Formula & Case & Theory & Remark & Mean initial-state Zr 3d binding-energy shift (relative to the mean line 3 to 5.5 Å from the metal in the orthorhombic Hf0.5Zr0.5O2) [eV] & Lowest initial-state Zr 3d binding-energy shift (relative to the mean line 3 to 5.5 Å from the metal in the orthorhombic Hf0.5Zr0.5O2) [eV] & Highest initial-state Zr 3d binding-energy shift (relative to the mean line 3 to 5.5 Å from the metal in the orthorhombic Hf0.5Zr0.5O2) [eV] \\
\hline
TiN(111)/Hf$_{0.5}$Zr$_{0.5}$O$_2$ (orthorhombic)/TiN(111) + 5.6 O/nm² & model's 4 Zr atoms bonded to six O in the orthorhombic Hf0.5Zr0.5O2 in a stack & PBEsol on r2SCAN geometries & atoms' shifts narrowly missed their lab check; one small model of the interface; the oxide has a head-to-head domain wall; the shift's zero is unsure by a few tenths of an eV & -0.20 & -0.37 & -0.08 \\